Compound	Symmetry	System	Functional	Remark	Trap level E$_t$ − E$_v$ (1+/1−) [eV]
4H-SiC	P6$_3$mc	sulfur substitutional on carbon neighboring a scandium substitutional on silicon ($\mathrm{S_{C}}$–$\mathrm{Sc_{Si}}$)	r²SCAN	at or just beyond a band edge in HSE06	2.78